Computed values

FePt4(100) surface (I4/m), 6.1 Å film
functional: DFT-PBEsol
specific surface energy: 2.55 J/m^2

SrRu2O6(10-11) surface (P-31m), 10.2 Å film
functional: HSEsol
remark: doubtful: it includes the strain energy of another functional's geometry
specific surface energy: 0.32 J/m^2

La3GeS2 (Immm), (001) surface, 12.5 Å film
functional: DFT-HSE06
remark: doubtful: it includes the strain energy of another functional's geometry
specific surface energy: 0.81 J/m^2

RbSbTe2(11-20) surface (R3m), 4.4 Å film
functional: DFT-HSE06
remark: doubtful: it includes the strain energy of another functional's geometry
specific surface energy: 0.10 J/m^2